DFT results

K2HgSe4 (I-42d) by DFT-r2SCAN => E_form -0.7 eV/atom
CsNbCl3 (P63/mmc) by DFT-PBE => E_form -1.4 eV/atom
BeClF (Cmc21) by r2SCANh => E_form -2.6 eV/atom
Ca2AgBiS4 (Fmmm) by DFT-r2SCAN => E_form -1.4 eV/atom
CuCs5O2S (P4/mmm, no. 123) by r2SCAN+rVV10 => E_form -1.2 eV/atom
MgSrSiO4 (P212121, no. 19) by DFT-r2SCAN => E_form -3.1 eV/atom
Li2Fe5S8 (lithium iron sulfide) (I-4m2, no. 119) by DFT-r2SCAN => E_form -0.6 eV/atom
Ni11P2 (nickel phosphide) (C2/m, no. 12) by DFT-PBE => E_form -0.2 eV/atom